Computed values

NbW2TaSi5 (Cm)
functional: DFT-r2SCAN
formation energy from the elements: -0.23 eV per atom

lead zirconate titanate 50/50 (P4/mmm)
functional: PW91
remark: doubtful: it includes the strain energy of another functional's geometry
formation energy from the elements: -2.46 eV per atom

magnesium germanium diarsenide (Pna2<sub>1</sub>)
functional: DFT-PBE
formation energy from the elements: -0.27 eV per atom

ZrTaSiN (R3m)
functional: DFT-r2SCAN
formation energy from the elements: -0.82 eV per atom